{"formula": "HfGe7N8O4", "sg": "No. 44", "xc": "mTASK", "remark": "doubtful", "hole mass (harmonic mean over directions) [m_e]": 0.560}
{"formula": "stannite Cu2HgSnTe4", "case": "[001] axis strained uniaxially by -2.4%", "xc": "SOGGA", "energy relative to the unstrained cell [meV/atom]": 1.701, "uniaxial stress, positive in tension [GPa]": -0.747}
{"formula": "CsKNaP", "sg": "P-3m1", "xc": "r²SCAN0", "calculated smallest direct gap [eV]": 1.891}
{"formula": "dreyerite (BiVO4)", "case": "ε_biax = +0.8% in the (100) plane", "xc": "DFT-r2SCAN", "calculated band gap [eV]": 2.88}